1. monoclinic HfO2, B at an interstitial site, net magnetization 0 μB (q = +3), 1 μB (q = +2), metastable geometry for q = +2: DD-r2SCAN (remark: one charge is never the lowest (negative U); the host also self-traps holes; such values missed their lab check) vertical emission energy for radiative capture of a hole by the defect in charge state +2 4.28 eV
2. HfZrO4 (Pc), Cu on Hf's site, net spin 3 μB at charge 0 and 2 μB at charge -1: HISS (remark: the same atoms are lower as another defect; the spin is unsure; a lower electronic state was found; such values missed their lab check) vertical luminescence energy for conduction-band electron capture, initial defect charge 0 3.65 eV, vertical photoionization energy for electron emission from charge state -1 6.23 eV
3. β-Si3N4 (P63/m), interstitial Pt, net spin 1 μB at charge -1 and 0 μB at charge -2: DD-r2SCAN (remark: one charge is never the lowest (negative U); such values missed their lab check) vertical luminescence energy for conduction-band electron capture, initial defect charge -1 1.30 eV, vertical photoionization energy for electron emission from charge state -2 3.17 eV, vertical emission energy for radiative capture of a hole by the defect in charge state -2 3.78 eV, E_opt (vertical), hole photoionization to the valence band from charge -1 5.65 eV
4. m-ZrO2, Te-for-O substitution, at the O site with 4 Zr neighbors (average distance 2.21 Å), spin moment 0 μB in the +6 charge state and 1 μB in the +5 charge state: DD-r2SCAN (remark: it has rearranged away from the named sites; one charge is never the lowest (negative U); an unsure charge correction; such values missed their lab check) vertical luminescence energy for conduction-band electron capture, initial defect charge +6 2.00 eV
5. α-quartz SiO2 (P3221), S-for-O substitution, total magnetization (μB): 0 for q = +2, 1 for q = +1: DFT (r2SCAN) (remark: it has rearranged away from the named sites; the same atoms are lower as another defect; one charge would lose its carrier to a band; such energies were too low in their lab check) vertical luminescence energy for conduction-band electron capture, initial defect charge +2 4.06 eV, E_opt (vertical), hole photoionization to the valence band from charge +2 2.55 eV
6. diamond cubic Si (Fd-3m), monovacancy next to Cl at an interstitial site, total magnetization (μB): 0 for q = +1, 1 for q = 0: DFT (r2SCAN) (remark: may be a broken-symmetry spin state; such energies were too low in their lab check) vertical luminescence energy for conduction-band electron capture, initial defect charge +1 0.22 eV, vertical photoionization energy for electron emission from charge state 0 0.42 eV, vertical emission energy for radiative capture of a hole by the defect in charge state 0 0.36 eV, E_opt (vertical), hole photoionization to the valence band from charge +1 0.56 eV
7. alpha-Al2O3 (R-3c), interstitial Ru, net spin 1 μB at charge +1 and 2 μB at charge 0: HISS (remark: the spin is unsure; such values missed their lab check) vertical luminescence energy for conduction-band electron capture, initial defect charge +1 0.71 eV, vertical photoionization energy for electron emission from charge state 0 4.12 eV, vertical emission energy for radiative capture of a hole by the defect in charge state 0 5.33 eV, E_opt (vertical), hole photoionization to the valence band from charge +1 8.74 eV
8. wurtzite GaN (P63mc), Si-for-Ga substitution next to a N vacancy, total magnetization (μB): 0 for q = +2, 1 for q = +1: DFT (r2SCAN) (remark: the pair isn't bound at some charges; such energies were too low in their lab check) vertical luminescence energy for conduction-band electron capture, initial defect charge +2 0.07 eV, vertical photoionization energy for electron emission from charge state +1 1.29 eV, vertical emission energy for radiative capture of a hole by the defect in charge state +1 1.07 eV, E_opt (vertical), hole photoionization to the valence band from charge +2 2.30 eV
9. β-Ga2O3, As-for-O substitution, O site type: 3 × Ga at mean 1.91 Å, spin polarization 1 μB at q = +2 and 0 μB at q = +1, metastable minimum used for q = +1: hybrid DFT (HSE06) (remark: one charge is never the lowest (negative U); such energies were too low in their lab check) vertical luminescence energy for conduction-band electron capture, initial defect charge +2 0.90 eV, vertical photoionization energy for electron emission from charge state +1 3.09 eV
10. rutile TiO2 (P42/mnm), Ag-for-Ti substitution, net magnetization 1 μB (q = 0), 0 μB (q = -1), metastable geometry for q = 0: DD-r2SCAN (remark: the spin is unsure; depends on the cell's size; such values missed their lab check) vertical luminescence energy for conduction-band electron capture, initial defect charge 0 1.79 eV, vertical photoionization energy for electron emission from charge state -1 3.38 eV
11. 4H-SiC (P63mc), W at an interstitial site, total magnetization (μB): 0 for q = +2, 1 for q = +1: DFT (r2SCAN) (remark: such energies were too low in their lab check) vertical luminescence energy for conduction-band electron capture, initial defect charge +2 1.32 eV, vertical photoionization energy for electron emission from charge state +1 2.17 eV, vertical emission energy for radiative capture of a hole by the defect in charge state +1 0.44 eV, E_opt (vertical), hole photoionization to the valence band from charge +2 1.29 eV
12. bixbyite In2O3 (Ia-3), P on O's site, net spin 1 μB at charge +4 and 0 μB at charge +3: HISS (remark: it has rearranged away from the named sites; one charge is never the lowest (negative U); the host also self-traps holes; such values missed their lab check) vertical emission energy for radiative capture of a hole by the defect in charge state +3 0.65 eV, E_opt (vertical), hole photoionization to the valence band from charge +4 2.92 eV